Computed values

When hexagonal Ti5MoN6 (No. 189) is calculated with PET-OMat-S (machine-learned potential), the ΔEf is -1.40 eV atom⁻¹.
When MgCdI2 (P63/mmc) is calculated with DFT (PBEsol), the conduction-band effective mass is 0.35 m₀.
When orthorhombic Ga3AlNSb3 (No. 25) is calculated with rev-vdW-DF2, the volume per atom is 24.7 Å³/atom.
We ran r2SCAN meta-GGA on monoclinic ordered Zr0.5Ti0.5Ta2Mo3 (No. 12) (at 2.5 GPa) and found that its softest optical mode frequency at q = 0 (negative if unstable) is 107.4 cm⁻¹.
When hexagonal ZrPdP (No. 189) is calculated with HISS, the density of states within about 0.2 eV of the Fermi energy is 0.544 states/eV per atom.
We ran AM05 on rhombohedral Cs3NbSeTe3 (No. 160) and found that its conduction-band effective mass is 1.03 m₀.
We ran PET-OMat-S (machine-learned potential) on tetragonal Hf3Sc2Zn (No. 123) and found that its softest optical mode frequency at q = 0 (negative if unstable) is 58.05 cm⁻¹.
We ran r2SCAN+D3(BJ)-ATM on trigonal CaV2PdO8 (No. 147) (on the lattice of BaV2PdO8) and found that its calculated band gap is 2.17 eV.